Simulation summary

gaseous TiCl2(OH)2⁺, doublet, cation of: dichlorodihydroxotitanium / ωB97X-D3(BJ) / Ti–Cl distance (center to ligand) 2.274 Å / Ti–O distance (center to ligand) 1.713 Å / Cl–Ti–Cl valence angle 71 degrees / angle between the Ti–Cl and Ti–O bonds 115 degrees / O–Ti–O valence angle 117 degrees
wurtzite AlN with 16.7% La on the cation sublattice, the La atoms filling neighboring basal planes in turn, stress: 0, cell: Al40La8N48, polarization switching: homogeneous, path: via layered hexagonal / HSE06 on r2SCAN+rVV10 geometries (remark: not checked against measurements) / activation barrier for ferroelectric switching 373.3 meV per formula unit
aqueous cleavage of the Sn-O bond of Sn(OH)3-OIn(OH)2(H2O) (a cluster model of an oxide of In, Ga, Zn or Sn, such as IGZO or ITO) by water, hydrolytic cleavage in neat water with 3 additional explicit waters / PBE0-D3(BJ)/SMD//B3LYP-D4 (remark: this method missed its lab check; includes the metal's uptake of water; the metal may hold too few waters; forms with a further bridge, which can be much lower, were left out) / ΔG of the reactant complex vs. separated reactants (25 °C) -82.4 kJ/mol / Gibbs free energy of activation for Sn–O bond cleavage at 25 °C relative to the separated reactants -37.2 kJ/mol / relative Gibbs energy of the post-reaction complex (25 °C, separated reactants as zero) -41.7 kJ/mol
the reaction Al(hfac)I2* → AlI2* + hfac* on Al-terminated θ-CuAl2(001), hfac: hexafluoroacetylacetonate / harmonic transition-state theory on r2SCAN+rVV10//rev-vdW-DF2 (remark: the same calculation in rev-vdW-DF2 missed its lab check on barriers; an adsorbate has partly split) / log10 k_fwd (s⁻¹) at 200 °C 4.2 / log10 k_fwd (s⁻¹) at 300 °C 5.7 / log10 k_fwd (s⁻¹) at 400 °C 6.8
CuI(110), top Cu atom (originally bonded to 3 I), 1.52 nm² cell / r2SCAN+rVV10 / Bader partial charge on the copper atom 0.36 e / shortest copper–surface bond length 2.52 Å
amorphous multicomponent oxide with In, Ga and Zn cations in a mole ratio of 2:3:1, O atom (neighbours Ga at 1.90 Å (which has 3 O), Zn at 1.94 Å (4 O), In at 2.13 Å (5 O); 1.94 Å from the defect) at an O vacancy (charge 0; the missing O was bonded to 2 In, 1 Ga and 1 Zn; nearest metals Ga at 1.6 Å, In at 1.7 Å, Zn at 2.1 Å, In at 2.5 Å and In at 3.5 Å) / r2SCAN (remark: such values missed their lab check; a learned potential made the glass) / C_Q (e²qQ/h) of ¹⁷O 4.50 MHz / asymmetry parameter η of the electric field gradient tensor 0.63
CN/Ir(111) adsorption system / rev-vdW-DF2 / net charge of the adsorbed species by Bader analysis -0.50 e / work function change upon adsorption at one adsorbate per 1.03 nm² 0.28 eV / largest harmonic frequency of the adsorbed species 1837 cm-1
gas-phase electron-impact dissociative ionization In(OSiH3) + e⁻ → SiH3O⁺ (rearranged) + In + 2e⁻ / ωB97M-V//ωB97X-D3(BJ) (remark: not checked against measurements) / reaction threshold energy from thermochemistry at 0 K 10.51 eV
HfBr3⁻ formation by electron attachment to gas-phase HfClBr3 with loss of a neutral chlorine atom / ωB97M-V//ωB97X-D3(BJ) (remark: not checked against measurements) / reaction threshold energy from thermochemistry at 0 K 3.82 eV
an N dangling bond (backed by two Si) with added H near the interface of SiO2 on Si3N4, 6.0 Å into the amorphous Si3N4 from interface 2 / HSE06 (remark: one site in one model; a lower structure may be missing; not checked against measurements) / detachment energy of hydrogen as a free atom, with the charge state staying at 0 4.94 eV / Eb(H) at EF = EV of a-Si3N4 (vs. free H atom, Eb > 0 means bound) 4.77 eV / hydrogen binding energy (positive when bound, relative to the free atom) for a midgap Fermi level in amorphous Si3N4 4.08 eV / binding energy with respect to atomic H (positive = exothermic binding) at EF = EC of amorphous Si3N4 1.86 eV
SnRhY [P-62m], r²SCAN geometry / r2SCAN + SOC + Boltzmann transport with a constant mean free path (remark: not checked against measurements) / transverse Lorentz-force magnetoresistance Δρ/ρ (mean over three axes, B × MFP = 100 T nm) 1.1 % / transverse Lorentz-force magnetoresistance Δρ/ρ (mean over three axes, B × MFP = 1000 T nm) 32 % / three-axis-averaged longitudinal orbital magnetoresistance at Bλ = 100 T·nm 0.44 % / three-axis-averaged longitudinal orbital magnetoresistance at Bλ = 1000 T·nm 11 %
H substitutional at the S site of freestanding single-layer GaS / dielectric-dependent range-separated hybrid r2SCAN (remark: such values missed their lab check) / (+/0) charge transition level above the VBM 2.11 eV / (+/0) charge transition level below the CBM 2.18 eV / (+1/0) transition level referenced to vacuum -5.23 eV / (0/-) charge transition level above the VBM 2.47 eV / (0/-) charge transition level below the CBM 1.82 eV / (0/-1) transition level referenced to vacuum -4.87 eV